A Zn atom (bonded to 5 O; to 4 O without the defect; 3.90 Å from the defect) at interstitial H (charge -1; as a hydroxyl; nearest metals Zn at 2.4 Å, Zn at 2.6 Å, In at 2.8 Å, In at 2.8 Å and In at 2.9 Å) in amorphous InGaZnO₄ was studied in r2SCAN (remark: such values missed their lab check; a learned potential made the glass; it may ionize in a larger cell; metals trap two of the electrons, and in HSE06 such forms are almost never as stable as charge +1), where its quadrupole coupling C_Q of ⁶⁷Zn equals -20.5 MHz and its field-gradient asymmetry η equals 0.33.